HSE06 run on CuPd3 [Pmm2] finished: D(E) averaged from about 0.2 eV below to about 0.2 eV above EF = 0.667 states/eV per atom, mean Fermi velocity ⟨vF⟩ = 4.223 10⁵ m/s
SG4 run on Ir3BaB2 [P6/mmm] finished: D(E) averaged from about 0.2 eV below to about 0.2 eV above EF = 0.200 states/eV per atom
r²SCAN+rVV10 run on RuSi2 [I4/mcm], on the lattice of CoSi2 finished: D(E) averaged from about 0.2 eV below to about 0.2 eV above EF = 0.562 states/eV per atom
LDA run on Pd3AuSn2 [P-3m1] finished: D(E) averaged from about 0.2 eV below to about 0.2 eV above EF = 0.340 states/eV per atom
WC run on FeTaF6 [Fm-3m] finished: D(E) averaged from about 0.2 eV below to about 0.2 eV above EF = 0.595 states/eV per atom, spin polarization near EF = -100 %, maximum atom-resolved spin moment = 3.208 μB
optB88-vdW run on Au3Sr2Ge [R-3m] finished: D(E) averaged from about 0.2 eV below to about 0.2 eV above EF = 0.405 states/eV per atom
AM05 run on AlYGe [Cmcm] finished: D(E) averaged from about 0.2 eV below to about 0.2 eV above EF = 0.294 states/eV per atom
LDA run on AuCoSr2N [P4/mmm] finished: D(E) averaged from about 0.2 eV below to about 0.2 eV above EF = 0.415 states/eV per atom
PBEsol run on Pb3SiGe4 [Amm2], on the lattice of Sn3SiGe4 finished: D(E) averaged from about 0.2 eV below to about 0.2 eV above EF = 0.155 states/eV per atom
PBEsol run on Hf4C3N [Cmmm] finished: D(E) averaged from about 0.2 eV below to about 0.2 eV above EF = 0.170 states/eV per atom, Voigt–Reuss–Hill shear modulus = 204.1 GPa, aggregate Young's modulus Y (VRH) = 484.6 GPa, Poisson's ratio (Hill) = 0.188, longitudinal sound speed in the polycrystalline material = 6.346 km s⁻¹, S-wave velocity of the polycrystalline material = 3.936 km s⁻¹
PBEsol run on SnCuAg [Cc], on the lattice of AgCuAl finished: D(E) averaged from about 0.2 eV below to about 0.2 eV above EF = 0.256 states/eV per atom, ħω_p (directional average) = 6.537 eV, (ρλ)_avg over directions = 11.71 10⁻¹⁶ Ω m²
vdW-DF3-opt1 run on MoAl [Pmma], on the lattice of MoPt finished: D(E) averaged from about 0.2 eV below to about 0.2 eV above EF = 0.575 states/eV per atom, mean Fermi velocity ⟨vF⟩ = 5.375 10⁵ m/s
r²SCAN run on EuMg2As2 [P-3m1] finished: D(E) averaged from about 0.2 eV below to about 0.2 eV above EF = 0.963 states/eV per atom, spin polarization near EF = 99.84 %, maximum atom-resolved spin moment = 6.547 μB
rSCAN run on B2 cobalt monoaluminide, +1.2% shear strain between [110] and [001] finished: D(E) averaged from about 0.2 eV below to about 0.2 eV above EF = 0.406 states/eV per atom, mean Fermi velocity ⟨vF⟩ = 3.111 10⁵ m/s, energy relative to the unstrained structure = 1.328 meV/atom, shear stress component = 1.910 GPa
SOGGA11 run on PtNiCuAl3 [P3m1] finished: D(E) averaged from about 0.2 eV below to about 0.2 eV above EF = 0.272 states/eV per atom, ħω_p (directional average) = 5.949 eV, in-plane Drude plasma frequency = 6.377 eV, free-carrier plasma energy in the c direction = 4.985 eV, (ρλ)_avg over directions = 11.65 10⁻¹⁶ Ω m², resistivity–mean free path product in the basal plane = 10.38 10⁻¹⁶ Ω m²
rSCAN run on CuScSi [P63/mmc], +0.8% biaxial strain in the (0001) plane finished: D(E) averaged from about 0.2 eV below to about 0.2 eV above EF = 0.384 states/eV per atom, energy relative to the unstrained structure = 1.410 meV/atom, mean in-plane stress σ∥ (positive = tensile) = 1.984 GPa